Calculated properties

1. clean amorphous InGaZnO4 surface, C atom (bonded to H, N and C; one of 2 alike) of intact adsorbed pyridine, surface coverage 0.86 nm⁻²: PBEsol ΔSCF on r2SCAN+rVV10 geometries (remark: not checked against measurements; one small patch, and a learned potential made the glass) core-level C 1s binding-energy shift (relative to C bonded to H, N and C in gaseous pyridine) 0.43 eV
2. α-quartz SiO2 in P3221, As on Si's site next to Ge on Si's site, charge -1: r2SCAN (remark: such values missed their lab check) initial-state ΔBE(O 1s) vs. defect-free crystal (single atom at r = 0.8 Å from defect center) -0.99 eV, initial-state ΔBE(O 1s) vs. defect-free crystal (single atom at r = 2.2 Å from defect center) -2.36 eV, initial-state ΔBE(O 1s) vs. defect-free crystal (single atom at r = 2.3 Å from defect center) -0.67 eV, initial-state O 1s core-level binding-energy shift relative to the perfect crystal (single atom 2.8 Å from the defect center, lower value of the 2 inequivalent sites at that distance) -2.30 eV, initial-state O 1s core-level binding energy shift relative to the pristine crystal for an atom 2.8 Å from the defect center (higher value of 2 inequivalent site types at that distance) -1.30 eV, initial-state ΔBE(O 1s) vs. defect-free crystal (single atom at r = 2.9 Å from defect center) -0.62 eV
3. reaction CH3OH* → CH3* + OH* on Ru(0001) precovered with 1.3 (EtCp) per nm², lateral cell area: 1.59 nm²: rev-vdW-DF2 (remark: this method missed its lab check on clean surfaces' barriers; only an estimate, as no saddle converged) reaction barrier measured from the adsorbed reactant 1.35 eV, reverse Ea relative to isolated adsorbed products 2.21 eV, saddle-point energy with respect to the gaseous reactant 0.70 eV